When Ir5Zn2GeB2 (space group Pmc2_1) is calculated with r2SCAN meta-GGA, the magnetic moment is 0.0 μB per atom.
We ran r2SCAN+rVV10 on CaLa3 (space group Pm-3m) and found that its volume is 37 Å³ per atom.
We ran r2SCAN+rVV10 on ThSnPo (space group I4/mmm) and found that its density is 10.06 g/cm³, its energy above competing phases is -110 meV/atom, its cohesive energy is 5.04 eV/atom and its states at Fermi level is 0.17 per eV per atom.
When Na2BaAs2 (space group I4/mmm) is calculated with r2SCAN meta-GGA, the formation energy is -0.8 eV per atom.
We ran HSE06 hybrid DFT on CsRbNaPO4 (space group P2_1/m) and found that its calculated band gap is 6.0 eV.
We ran HSE06 hybrid DFT on K3Cu3Sb2 (space group R-3m) and found that its calculated least direct gap is 1.82 eV.
When Sr14Sn3As12 (space group R3) is calculated with the Wannier-Mott model (on r2SCAN's masses and permittivity), the radius of the exciton by the Wannier-Mott model is 5.8 Å and the binding energy of the exciton by the Wannier-Mott model is 0.131 eV.
When ZrSn(BO3)2 (space group R-3) is calculated with HSE06 hybrid DFT, the calculated band gap is 4.6 eV.
When Ba2ZrSi2O8 (space group Immm) is calculated with r2SCAN meta-GGA, the magnetic moment is 0.0 μB per atom.
We ran r2SCAN+rVV10 with independent particles and r2SCAN+rVV10's gap, where absorption reaches 1 per μm on Tl2PoI6 (space group Fm-3m) (remark: by direct transitions alone, 0.42 eV above the indirect gap) and found that its photon energy at which absorption reaches 1 per μm is 1.97 eV.
When NaBi (space group P4/mmm) is calculated with vdW-DF-cx, the magnetic moment is 0.0 μB per atom.
When ZnSiSbAs (space group Cc) is calculated with a calculation of effective masses (r2SCAN on HSE06's structure, without spin-orbit coupling), the distance from the holes' edge to the other spin's is 0.00 eV and the mean mass of the heavier carrier in r2SCAN is 0.27 mₑ.
When NaMgBO3 (space group P213) is calculated with r2SCAN meta-GGA, the electronic permittivity is 2.36, the lowest optical vibration is 143 cm⁻¹, the highest vibration at Γ, with the longitudinal shift is 1391 cm⁻¹ and the polar coupling factor 1/ε∞ − 1/ε0 is 0.252.
We ran r2SCAN+rVV10 on MgCuP (space group Pnma) and found that its electron effective mass is 0.35 electron masses.
When BiCdO2I (space group Cmc2_1) is calculated with vdW-DF3-opt2, the formation energy is -1.1 eV per atom.
When Pd3In (space group P6_3/mmc) is calculated with r2SCAN meta-GGA, the resistivity at 300 K of a square wire 8 nm wide in r2SCAN is 25.8 μΩ cm.
We ran r2SCAN meta-GGA on Na2CaZrF8 (space group I-4) and found that its static dielectric constant is 11.
We ran an optimally tuned hybrid with spin-orbit coupling on Rb2Se3 (space group Cmc2_1) and found that its calculated band gap is 2.3 eV.
We ran r2SCAN+rVV10 on Pb2AcF7 (space group I4/mmm) and found that its magnetic moment is 0.0 μB per atom.
We ran r2SCAN meta-GGA on AgPbBiSe3 (space group P3m1) and found that its electronic permittivity is 18.59.
We ran r2SCAN+D4 on Cu2Ga3Se4Br3 (space group Pm) and found that its electron effective mass is 0.24 electron masses.
We ran rev-vdW-DF2 on PbAl2I2Br6 (space group C2/m) and found that its density is 4.13 g/cm³ and its energy above competing phases is 34 meV/atom.
When PdBe12 (space group I4/mmm) is calculated with r2SCAN meta-GGA, the spin polarisation of the current, negative for the minority spin is 0.0 %, the lowest plasma frequency of any direction is 3.60 eV, the highest plasma frequency of any direction is 4.65 eV, the resistivity times mean free path is 20.8 10⁻¹⁶ Ω m², the product of resistivity and mean free path along the best axis is 15.6 10⁻¹⁶ Ω m² and the resistivity times mean free path, along the worst axis is 25.0 10⁻¹⁶ Ω m².
When InGa3AsP3 (space group Cm) is calculated with r2SCAN+rVV10, the electron effective mass is 0.14 electron masses.